crystal; symmetry; case; method; remark; result
Mg4RhPd2Au; R-3m; (11-20) surface, 8.9 Å film; r2SCAN meta-GGA; -; "average nearest-neighbor distance ⟨d_NN⟩ 2.666 Å; film thickness t from the outermost nuclear positions 7.111 Å; closest atom–atom distance 2.604 Å"
Cu2InAlSe4; I-42m; (100) surface, 14.2 Å film; DFT (PBEsol); -; "average nearest-neighbor distance ⟨d_NN⟩ 2.406 Å; film thickness t from the outermost nuclear positions 13.89 Å; closest atom–atom distance 2.295 Å"
Hf4ZrS2Se8; P3m1; Lu_Hf center (site 4 of 4), site fraction 1/12; HSE06+D3(BJ); -; calculated E_LUMO − E_HOMO 0.000 eV
(100) ZrTiSi surface; P4/nmm; 5.6 Å thick; PET-OMAD-S (machine-learned potential); -; surface energy σ 2.21 J/m2
Sc3SiS2; Immm; H_i⁰ center, relative to the pure elements, supercell of 30 atoms; SevenNet-l3i5 (machine-learned potential); -; formation energy E_f 0.36 eV
Al2Ga2TeSeS2; Cm; -; DFT-LDA; -; cell volume per atom 23.6 Å³ per atom
Y3Pd2; R-3; Sc_Y center (10-fold site), site fraction 1/18; r2SCAN meta-GGA; -; "a 8.719 Å; unit-cell parameter c 16.59 Å; mean distance between the dopant and its 10 nearest neighbours 3.130 Å; lattice volume change on a per-atom basis -1.052 %"
Ti6Ga2C; Fm-3m; (111) surface, 14.0 Å film; DFT (PBEsol); -; "average nearest-neighbor distance ⟨d_NN⟩ 2.234 Å; film thickness t from the outermost nuclear positions 11.81 Å; closest atom–atom distance 2.033 Å"
MgCd2Y4Ag; I4mm; -; DFT (PBEsol); -; cell volume per atom 24.8 Å³ per atom
La4Ni5PtMn2Si8; I-42m; -; r2SCAN meta-GGA; -; magnetic moment per atom 0.31 μB per atom
Ti10Ge3Si3; Amm2; -; SCAN+rVV10; -; DOS within ~0.4 eV of E_F 0.660 states/eV per atom
Hf3TiC3N; Amm2; -; DFT (PBEsol); -; DOS within ~0.4 eV of E_F 0.205 states/eV per atom
(10-11) trigonal lithium hexafluorozirconate surface; -; 12.6 Å thick; DFT (PBEsol); -; electron affinity 3.30 eV
TaW3N4; C2; -; TM; doubtful: it includes the strain energy of another functional's geometry; ΔE_f -0.45 eV atom⁻¹
(100) CASN surface; P21; 4.9 Å thick; HSE06 hybrid DFT; -; E_vac − E_VBM 3.91 eV
BeHg3Te4; Amm2; -; DFT (PBEsol); -; cell volume per atom 31.2 Å³ per atom
(10-10) Ca6AuSb2 surface; P-62m; 14.2 Å thick; HISS; doubtful: it includes the strain energy of another functional's geometry; surface energy σ 0.53 J/m2
Rb4AuBr3; Cmmm; Vac_Br⁰ center (site 1 of 2), relative to the pure elements, supercell of 32 atoms; SevenNet-0 (machine-learned potential); -; formation energy E_f 2.67 eV
(10-10) CoAl3 surface; P-3m1; 14.6 Å thick; DFT (PBEsol); -; calculated energy gap 0.00 eV
InGaPAs; P-4m2; Sb_P center (next to 4 In), site fraction 1/8; HSE06 hybrid DFT; -; "calculated max. energy gap near E_F 1.038 eV; calculated E_LUMO − E_HOMO 1.038 eV"
Fe13Co2Ir; P4/mmm; -; HSE06 hybrid DFT; -; calculated energy gap 0.00 eV
Li4OsH6; R-3c; Vac_Os⁰ center, cell size N_atoms = 44; vdW-DF2; -; "calculated max. energy gap near E_F 3.057 eV; calculated E_LUMO − E_HOMO 0.000 eV"
Fe2Au4Pd3; C2/m; -; r2SCAN meta-GGA; -; magnetic moment per atom 0.82 μB per atom
(11-20) RbBrF2 surface; R-3m; 6.8 Å thick; optB88-vdW; -; E_vac − E_VBM 5.87 eV
Ba2SrAg2; P4/mbm; Sr_Ba⁰ center, relative to the pure elements, supercell of 30 atoms; HSE06 hybrid DFT; doubtful: it includes the strain energy of another functional's geometry; formation energy E_f -0.02 eV
(110) SrMg4 surface; I4/m; 15.2 Å thick; DFT (PBEsol); -; DOS within ~0.2 eV of E_F 0.633 states/eV per atom
AlAsSiS; P3m1; -; HSE06+D3; -; cell volume per atom 22.8 Å³ per atom
(110) Mg3HfAu4 surface; P4/mmm; 11.4 Å thick; DFT (PBEsol); -; calculated energy gap 0.00 eV
(100) LaRhNiSi2 surface; P4/nmm; 6.1 Å thick; DFT (PBEsol); -; DOS within ~0.2 eV of E_F 0.948 states/eV per atom
diniobium carbide; P-3m1; Pb_Nb center, site fraction 1/18; DFT (PBEsol); -; substitutional energy 3.63 eV
Rb2MgMnF6; Fm-3m; Ca substituting for Mg, 1 in 4; r2SCAN meta-GGA; doubtful; substitutional energy -0.63 eV
Cu3Au-type MnPt3; -; Ge_Mn center, site fraction 1/8; r2SCAN meta-GGA; -; substitutional energy 1.26 eV